Q: What does LAK on r²SCAN geometries give for an H atom (neighbours Zn at 1.64 Å (which has 3 O); nearest O at 2.53 and 2.71 Å) with the most spin in its sphere at an O vacancy holding two H (charge +1; as two H on metals; the missing O was bonded to 2 Ga and 2 Zn; nearest metals Ga at 1.8 Å, Zn at 2.1 Å, Ga at 2.7 Å, Zn at 3.0 Å and Zn at 3.6 Å) in low-density a-InGaZnO4 model with ρ = 5.24 g·cm⁻³ (remark: a learned potential made the glass; the structure isn't a minimum in HSE06; this form is never the stable one in HSE06)?
A: The s-channel spin population in the atom's projector augmented-wave sphere is 0.207 electrons.

Task: estimate the HSE06 on r²SCAN geometries result for an O atom (neighbours Zn at 2.10 Å (which has 4 O), In at 2.13 Å (6 O), In at 2.17 Å (4 O), In at 2.18 Å (6 O); 3.39 Å from the defect) at an O vacancy (charge +1; the missing O was bonded to 1 In and 2 Zn; nearest metals Zn at 1.8 Å, In at 1.8 Å, Zn at 1.9 Å, Ga at 3.5 Å and Ga at 3.7 Å) in a-In–Ga–Zn–O with cation ratio In:Ga:Zn = 1:2:1 (remark: a learned potential made the glass; this form is never the stable one in HSE06).
Answer: s-channel spin population in the atom's projector augmented-wave sphere 0.008 electrons and p spin population ρp inside the atom's PAW sphere 0.055 electrons

Q: What does r2SCAN give for an In atom (neighbours O at 2.14, 2.15, 2.17, 2.24 and 2.27 Å; nearest metal Zn at 3.13 Å; 4.27 Å from the defect) at interstitial H (charge 0; as H on metal; nearest metals Zn at 1.7 Å, Ga at 3.0 Å, Zn at 3.4 Å, In at 3.4 Å and In at 3.5 Å) in amorphous In-Ga-Zn oxide (In:Ga:Zn = 2:1:2) (remark: a learned potential made the glass; the structure isn't a minimum in HSE06; this form is never the stable one in HSE06)?
A: The s-channel spin population in the atom's projector augmented-wave sphere is -0.001 electrons, the p spin population ρp inside the atom's PAW sphere is 0.000 electrons and the on-site d spin population (PAW sphere) is 0.001 electrons.

Q: What does HSE06 on r²SCAN geometries give for a Ga atom (neighbours O at 1.83, 1.85, 1.85 and 1.86 Å; nearest metal Zn at 3.05 Å; 4.88 Å from the defect) at an O vacancy (charge +1; the missing O was bonded to 3 Ga; nearest metals Ga at 1.8 Å, Ga at 2.0 Å, Ga at 2.1 Å, Zn at 3.3 Å and Zn at 3.6 Å) in amorphous Ga-Zn-O with Ga:Zn = 1:1 (remark: a learned potential made the glass; this form is never the stable one in HSE06)?
A: The s-channel spin population in the atom's projector augmented-wave sphere is 0.003 electrons, the p spin population ρp inside the atom's PAW sphere is 0.003 electrons and the on-site d spin population (PAW sphere) is 0.001 electrons.